A Mo atom (in MoO2; bonded to 2 O, and to 2 Ru of the surface) of the adsorbed product of the step MoO2Cl* → MoO2* + Cl* (earlier: MoO2Cl2 dissociates at its bond to Cl) on bare Ru(0001) (coverage 0.99 per nm²) was studied in RPBE ΔSCF on r2SCAN+rVV10 geometries (remark: not checked against measurements; the product may have lower forms; less sure for a transition metal in a compound), where its Mo 3d5/2 core-level shift relative to Mo bonded to 2 O and 2 Cl in gas-phase MoO$_{2}$Cl$_{2}$ after adding the work function of the adsorbate-free surface equals -5.69 eV.